Calculated properties

Formula & System & Method & Remark & Spin population summed over all Al atoms [electrons] & Spin population summed over all Ge atoms [electrons] & Spin population summed over all H atoms [electrons] & Spin population summed over all O atoms [electrons] \\
\hline
α-quartz GeO2 & H–Al complex (H_i–Al_Ge), defect charge +1, electron spin 1/2, point symmetry ~C1 & DD-PBE0 on HSE06 geometries & HSE06, which gave the structure, may spread the hole too far & -0.01 & -0.01 & 0.00 & 1.02 \\